When Sn2SiHfO8 (space group Pmmm) is calculated with revTPSS (remark: doubtful: it includes the strain energy of another functional's geometry), the energy of mixing from Sn3HfO8 and Si3HfO8 in the Pmmm structure is 90.46 meV/atom.